Calculations on a neutral Au vacancy in Ta3Nb2Au (P4/mmm) (24-atom cell) with HISS yield a density of states N(E) averaged over approximately E_F ± 0.4 eV of 0.767 states/eV per atom.
With optPBE-vdW, we obtain for Pd3RhNi (Cm) (remark: doubtful: it includes the strain energy of another functional's geometry) a formation energy referenced to the I4/m phases of Rh₄Ni and Pd₄Ni of 44.35 meV/atom.
With HSEsol, we obtain for the (100) monoclinic Ba₂CaSr₆ surface (C2/m, No. 12) (thickness t = 18.7 Å) a vacuum work function of 2.48 eV.
Calculations on Ba2AgAu4Sb3 (C222) with DFT-r2SCAN yield a density of states N(E) averaged over approximately E_F ± 0.4 eV of 0.290 states/eV per atom.
Calculations on Bi substituting for Se (next to 1 Ca, 4 Mg and 1 Mn) in CaMg2MnSe4 (Fmmm) (1 in 16) with DFT (LDA) (remark: doubtful: it includes the strain energy of another functional's geometry) yield a substitution energy E_sub of 3.17 eV.
Calculations on a neutral Se vacancy defect (site 2 of 2) in monoclinic SSe₂ (P2₁, No. 4) (cell size N_atoms = 48) with r²SCAN+D3(BJ) yield an average outward breathing displacement of the defect's nearest neighbours of -0.542 angstrom and a maximum displacement of a host atom from its unrelaxed position of 0.656 angstrom.
Calculations on the (100) tetragonal GaPd₂SnSr surface (P4/nmm, No. 129) (thickness t = 9.2 Å) with DFT (LDA) yield a vacuum work function of 3.59 eV.
With HISS, we obtain for the (010) surface of Ga2Al3As4Sb (Imm2) (8.2 Å film) a theoretical minimum direct energy gap of 1.919 eV.
Calculations on the (112̄0) rhombohedral La₄N₂O surface (R3̄m, No. 166) (thickness t = 5.4 Å) with DFT-r2SCAN yield a vacuum work function of 2.45 eV.
Calculations on neutral Ir on the Pt site in cubic IrPt₃ (Pm3̄m, No. 221) (32-atom cell, Ir-rich growth conditions) with DFT-r2SCAN yield a ΔE_f of 0.19 eV.
With r²SCAN+SOC, we obtain for Ge replacing Sn in tetragonal AuSnSrZn₂ (I4mm, No. 107) (11.1% Ge-doped) a density of states N(E) averaged over approximately E_F ± 0.4 eV of 0.335 states/eV per atom.
Calculations on neutral vanadium on the Al site (14-fold site) in monoclinic Al₃V₂ (C2/m, No. 12) (cell size N_atoms = 30) with DFT-r2SCAN yield an average outward breathing displacement of the defect's nearest neighbours of -0.023 angstrom and a maximum displacement of a host atom from its unrelaxed position of 0.106 angstrom.
Calculations on a neutral Sb vacancy (site 2 of 3) in In4Ga2As3Sb3 (P3m1) (36-atom cell, from the pure elements) with DFT (LDA) (remark: doubtful: it includes the strain energy of another functional's geometry) yield a ΔE_f of 2.20 eV.
With PET-OMAD-S (machine-learned potential), we obtain for neutral Hf on the Ti site in triclinic Hf₅N₄Ti₂Zr (P1, No. 1) (supercell size: 36 atoms, reference: pure elements) a ΔE_f of 0.08 eV.
With SOGGA, we obtain for trigonal Al₂EuGe₂ (P3̄m1, No. 164) a density of states N(E) averaged over approximately E_F ± 0.4 eV of 1.460 states/eV per atom, a spin polarisation in the vicinity of the Fermi level of 89.80 % and a maximum spin magnetic moment on a single atom of 6.503 Bohr magnetons.
With r²SCAN+rVV10, we obtain for Nb substituting for Sc in Sc2Mn2CSi2 (I4/mmm) (1 in 10) (remark: doubtful: it includes the strain energy of another functional's geometry) a substitution energy E_sub of 0.31 eV.
Calculations on Ru replacing Hf in CdI2-type HfS₂ (on 1 of 9 sublattice sites) with DFT (LDA) yield a total spin moment per cell of 1.998 Bohr magnetons and a maximum spin magnetic moment on a single atom of 0.997 Bohr magnetons.
With DFT-HSE06, we obtain for the (100) tetragonal InScZr surface (I4mm, No. 107) (thickness t = 6.6 Å) a density of states N(E) averaged over approximately E_F ± 0.2 eV of 0.922 states/eV per atom.
With PET-OMat-S (machine-learned potential), we obtain for neutral Bi on the Li site (site 2 of 2) in rhombohedral AgBiCl₆Li₂ (R3, No. 146) (supercell size: 30 atoms, reference: pure elements) a ΔE_f of 3.50 eV.
Calculations on tetragonal IrMg₆Zn (I4/mmm, No. 139) with HSE12s yield an incompressibility of 57 GPa.
With optPBE-vdW, we obtain for Ca2Pd3Ag (R-3m) an incompressibility of 84 GPa.
With DFT-PBEsol, we obtain for the (001) orthorhombic RuSn₂Y surface (Cmcm, No. 63) (thickness t = 7.4 Å) a density of states N(E) averaged over approximately E_F ± 0.2 eV of 0.625 states/eV per atom.
With AM05, we obtain for Co replacing Ag in CuAl2-type AgIn₂ (on 1 of 8 sublattice sites) (remark: doubtful: the k-mesh, or the interpolation on it, may be too coarse) a density of states N(E) averaged over approximately E_F ± 0.4 eV of 0.423 states/eV per atom.
Calculations on tetragonal InMgSc₂ (P4/mmm, No. 123) with r²SCAN+SOC yield a density of states N(E) averaged over approximately E_F ± 0.4 eV of 0.788 states/eV per atom.
With DFT-PBEsol, we obtain for Na2ZnCuF6 (Amm2) an average volume per atom of 11.4 Å³/atom.
With DFT-HSE06, we obtain for P substituting for S (site 3 of 3) in La3NiAlS7 (P63) (1 in 28) (remark: not the ground state) a theoretical widest band gap in the vicinity of the Fermi level of 1.412 eV, a theoretical energy of the lowest unoccupied state relative to the highest occupied state of 1.412 eV, a total spin moment per cell of 9 Bohr magnetons and a maximum spin magnetic moment on a single atom of 1.558 Bohr magnetons.
Calculations on cubic RhScZn₄ (F4̄3m, No. 216) with DFT-HSE06 yield a theoretical widest band gap in the vicinity of the Fermi level of 0.522 eV and a theoretical energy of the lowest unoccupied state relative to the highest occupied state of 0.522 eV.
With DFT-PBEsol, we obtain for the (101) tetragonal La₄NiPd surface (P4/mcc, No. 124) (thickness t = 9.5 Å) a ⟨d_NN⟩ of 2.811 angstrom, a slab thickness d between the centres of the outermost atoms of 7.843 angstrom and a shortest interatomic distance d_min of 2.717 angstrom.
With DFT-r2SCAN, we obtain for the (010) surface of Pb2HgS2I2 (C2/m) (4.4 Å film) a valence band maximum below the vacuum level of 6.09 eV.
Calculations on tetragonal AlAu₄GaY₆ (I4/mmm, No. 139) with DFT-PBEsol yield an incompressibility of 85 GPa.
Calculations on the (100) surface of MgY2Ga2 (P4/mbm) (11.0 Å film) with DFT-r2SCAN yield a vacuum work function of 3.20 eV.
Calculations on As replacing Se (9-fold site) in trigonal BaSe₃Ti (P3m1, No. 156) (16.7% As-doped) with DFT-r2SCAN yield a cell parameter a of 4.589 angstrom, a c lattice constant of 7.473 angstrom, a ⟨d_NN⟩ (dopant site, 9-fold coordination) of 3.069 angstrom and a change in average atomic volume of 0.025 %.